DFT results

Q: What does r2SCAN give for LaNi2 (P6/mmm)?
A: The mean formation energy of a set of vacancies is 1.76 eV.

Task: estimate the r2SCAN result for Zr2Ni3Si4 (Cmce).
Answer: mean formation energy of a set of vacancies 1.67 eV

Task: estimate the r2SCAN result for trigonal Ca2BeAl2Si3 (P3m1).
Answer: mean formation energy of a set of vacancies 1.88 eV

Q: What does r2SCAN give for tetragonal Ti3NbTc4 (I4/mmm)?
A: The mean formation energy of a set of vacancies is 2.73 eV.

Q: What does r2SCAN give for cubic Dy5Y3Pt2Al2 (F-43m)?
A: The mean formation energy of a set of vacancies is 1.79 eV.

Q: What does r2SCAN give for hexagonal La3Ge5 (P-62m)?
A: The mean formation energy of a set of vacancies is 0.83 eV.

Q: What does r2SCAN give for hexagonal ErZnAl (P63mc)?
A: The mean formation energy of a set of vacancies is 2.33 eV.

Task: estimate the r2SCAN result for B20 MnSi (P213).
Answer: mean formation energy of a set of vacancies 1.61 eV

Q: What does r2SCAN give for orthorhombic BaLaNd2Au3 (Cmcm)?
A: The mean formation energy of a set of vacancies is 1.31 eV.

Task: estimate the r2SCAN result for rhombohedral Ti2NbTc2 (R-3m).
Answer: mean formation energy of a set of vacancies 3.10 eV

Q: What does r2SCAN give for hexagonal LaAl2 (P6/mmm)?
A: The mean formation energy of a set of vacancies is 2.33 eV.

Task: estimate the r2SCAN result for TiNbAl2 (I4/mmm).
Answer: mean formation energy of a set of vacancies 2.11 eV

Q: What does r2SCAN give for Sc3W2Si4 (Pnma)?
A: The mean formation energy of a set of vacancies is 1.74 eV.

Q: What does r2SCAN give for rhombohedral Ti4CoBe3 (R-3m)?
A: The mean formation energy of a set of vacancies is 1.41 eV.

Q: What does r2SCAN give for tetragonal YAlSi (I41md)?
A: The mean formation energy of a set of vacancies is 0.91 eV.

Task: estimate the r2SCAN result for Sc3Nb2Si3 (P63/mcm).
Answer: mean formation energy of a set of vacancies 2.78 eV

Task: estimate the r2SCAN result for B2 IrAl.
Answer: mean formation energy of a set of vacancies 0.11 eV

Q: What does r2SCAN give for orthorhombic Zr2Fe2GeSi (Pmma)?
A: The mean formation energy of a set of vacancies is 2.42 eV.

Q: What does r2SCAN give for B2 RhAl (Pm-3m)?
A: The mean formation energy of a set of vacancies is 0.92 eV.

Q: What does r2SCAN give for orthorhombic Lu2Hf3Si4 (Pnma)?
A: The mean formation energy of a set of vacancies is 2.26 eV.

Q: What does r2SCAN give for hexagonal Ti2Mn3Ge (P63/mmc)?
A: The mean formation energy of a set of vacancies is 1.92 eV.

Task: estimate the r²SCAN+rVV10 result for ScTiSb (P63/mmc).
Answer: mean formation energy of a set of vacancies 0.01 eV

Task: estimate the r2SCAN result for V4Mn3Al (Im-3m).
Answer: mean formation energy of a set of vacancies 1.89 eV

Q: What does r2SCAN give for tetragonal MnNi2 (I41/amd)?
A: The mean formation energy of a set of vacancies is 1.93 eV.

Task: estimate the r2SCAN result for hexagonal Nb2CoAl3 (P63/mmc).
Answer: mean formation energy of a set of vacancies 2.64 eV

Q: What does r2SCAN give for hexagonal ScHfFe3Al (P63mc)?
A: The mean formation energy of a set of vacancies is 2.74 eV.

Task: estimate the r2SCAN result for Zr8RuRh3Cu4Sn8 (P-4).
Answer: mean formation energy of a set of vacancies 2.49 eV

Task: estimate the r2SCAN result for hexagonal Fe3GaGe2 (P6/mmm).
Answer: mean formation energy of a set of vacancies 1.83 eV

Task: estimate the r2SCAN result for NbCoAl (P4122).
Answer: mean formation energy of a set of vacancies 2.65 eV

Task: estimate the r2SCAN result for rhombohedral Ba8NiPt7Si8 (R3).
Answer: mean formation energy of a set of vacancies 2.10 eV

Task: estimate the r2SCAN result for Zr2Fe3Ni (R-3m).
Answer: mean formation energy of a set of vacancies 2.49 eV

Task: estimate the r2SCAN result for tetragonal V6MoTc2 (I4/mmm).
Answer: mean formation energy of a set of vacancies 3.26 eV